DFT results

orthorhombic MgZr$_{2}$Zn$_{2}$ (Cmmm); r2SCAN meta-GGA; mean Bader atomic volume of magnesium 8.1 Å3; mean Bader atomic volume of zirconium 22.5 Å3; mean Bader atomic volume of zinc 21.3 Å3
Ba(BrO3)2 (C2/c); r2SCAN meta-GGA; mean Bader atomic volume of barium 24.2 Å3; mean Bader atomic volume of bromine 15.1 Å3; mean Bader atomic volume of oxygen 16.3 Å3
orthorhombic VMn$_{2}$Pd$_{6}$ (Fmmm); r2SCAN meta-GGA; mean Bader atomic volume of vanadium 10.4 Å3; mean Bader atomic volume of manganese 11.0 Å3; mean Bader atomic volume of palladium 16.6 Å3
MnTi3(PO4)6 (R3); r2SCAN+U; mean Bader atomic volume of manganese 6.5 Å3; mean Bader atomic volume of titanium 6.7 Å3; mean Bader atomic volume of phosphorus 2.8 Å3; mean Bader atomic volume of oxygen 15.9 Å3
tetragonal ScPdIn$_{5}$ (P4/mmm); r2SCAN meta-GGA; mean Bader atomic volume of scandium 13.2 Å3; mean Bader atomic volume of palladium 21.1 Å3; mean Bader atomic volume of indium 24.4 Å3
hexagonal Pt$_{6}$Ge$_{2}$Si (P$\bar{6}$2m); r2SCAN meta-GGA; mean Bader atomic volume of platinum 17.5 Å3; mean Bader atomic volume of germanium 11.7 Å3; mean Bader atomic volume of silicon 8.0 Å3
cubic GdMgZn$_{2}$ (Fm$\bar{3}$m); r2SCAN meta-GGA; mean Bader atomic volume of gadolinium 19.1 Å3; mean Bader atomic volume of magnesium 6.9 Å3; mean Bader atomic volume of zinc 26.8 Å3
K3Sc2UTe6 (C2/m); r2SCAN+rVV10; mean Bader atomic volume of potassium 22.2 Å3; mean Bader atomic volume of scandium 12.3 Å3; mean Bader atomic volume of uranium 24.1 Å3; mean Bader atomic volume of tellurium 48.2 Å3
rhombohedral Ti$_{3}$Rh$_{4}$Zn (R$\bar{3}$m); r2SCAN meta-GGA; mean Bader atomic volume of titanium 9.2 Å3; mean Bader atomic volume of rhodium 18.9 Å3; mean Bader atomic volume of zinc 11.9 Å3
GaAl2Te3 (C2/m); r2SCAN+rVV10; mean Bader atomic volume of gallium 19.8 Å3; mean Bader atomic volume of aluminum 10.8 Å3; mean Bader atomic volume of tellurium 46.8 Å3
Mg6NiCu5 (Immm); r2SCAN meta-GGA; mean Bader atomic volume of magnesium 5.7 Å3; mean Bader atomic volume of nickel 24.8 Å3; mean Bader atomic volume of copper 24.0 Å3
monoclinic CsAgPS$_{3}$ (C2/m); r2SCAN+rVV10; mean Bader atomic volume of cesium 35.7 Å3; mean Bader atomic volume of silver 27.1 Å3; mean Bader atomic volume of phosphorus 10.9 Å3; mean Bader atomic volume of sulfur 30.1 Å3